## InGaAsSb (space group R3m), +3.6% biaxial strain in the (0001) plane, other dimensions held
r2SCAN meta-GGA results
density of states within about 0.2 eV of the Fermi energy: 0.090 states/eV per atom

## monoclinic ZrSnSe4 (space group P2/m), at 4 GPa
r²SCAN+rVV10 results
density of states within about 0.2 eV of the Fermi energy: 0.153 states/eV per atom

## tetragonal Ba2TiNbO6 (space group P4/mmm)
r2SCAN meta-GGA results
density of states within about 0.2 eV of the Fermi energy: 0.211 states/eV per atom

## η-Hf3N2 (space group R-3m), (0001) biaxial strain, ε = +1%
r²SCAN+rVV10 results
density of states within about 0.2 eV of the Fermi energy: 0.248 states/eV per atom

## B2 IrAl (space group Pm-3m), -3% uniaxial strain along [111]
r2SCAN meta-GGA results
remark: doubtful
density of states within about 0.2 eV of the Fermi energy: 0.204 states/eV per atom

## CoCuAl2 (space group Cmme), +1.5% biaxial strain in the (001) plane
RPBE results
density of states within about 0.2 eV of the Fermi energy: 0.128 states/eV per atom

## beta-tin Si (space group I41/amd), +2.4% uniaxial strain along [110]
DFT (PBEsol) results
density of states within about 0.2 eV of the Fermi energy: 0.361 states/eV per atom
avg. Fermi velocity vF: 12.77 10⁵ m/s
uniaxial tensile stress (negative in compression): 3.781 GPa

## hexagonal W2MoC3 (space group P-6m2), uniaxially strained by +2% along [11-20]
PW91 results
density of states within about 0.2 eV of the Fermi energy: 0.183 states/eV per atom

## hexagonal Co2MoVAs4 (space group P-6m2), keeping the Co2MoVP4 lattice
DFT (PBE) results
density of states within about 0.2 eV of the Fermi energy: 0.406 states/eV per atom

## hexagonal Zr2AlN (space group P63/mmc), +2.4% (0001) biaxial strain, out-of-plane dimension fixed
DFT (PBE) results
density of states within about 0.2 eV of the Fermi energy: 0.403 states/eV per atom
elastic strain energy: 19.37 meV/atom
⟨σ∥⟩ (tension positive): 7.370 GPa

## hexagonal NiCu (space group P-6m2)
DFT (PBE) results
remark: doubtful
density of states within about 0.2 eV of the Fermi energy: 0.887 states/eV per atom

## trigonal AgAlTe2 (silver aluminum telluride) (space group P3m1)
DFT-LDA results
density of states within about 0.2 eV of the Fermi energy: 0.193 states/eV per atom
avg. Fermi velocity vF: 2.917 10⁵ m/s

## hexagonal ReSeTe (space group P-6m2)
DFT-LDA results
density of states within about 0.2 eV of the Fermi energy: 0.959 states/eV per atom
maximum local spin moment: 0.017 μ_B

## rhombohedral NiCuAl2 (space group R3m), keeping the AgCuAl2 lattice
AM05 results
density of states within about 0.2 eV of the Fermi energy: 0.538 states/eV per atom

## orthorhombic TiNbVN3 (space group Imm2), uniaxially strained by +3% along [100]
r²SCAN+rVV10 results
density of states within about 0.2 eV of the Fermi energy: 0.386 states/eV per atom
spin polarisation near the Fermi level: 12.26 %
maximum local spin moment: 1.868 μ_B

## eta-diiron carbide
BLYP results
density of states within about 0.2 eV of the Fermi energy: 0.823 states/eV per atom
spin polarisation near the Fermi level: -52.65 %
maximum local spin moment: 1.554 μ_B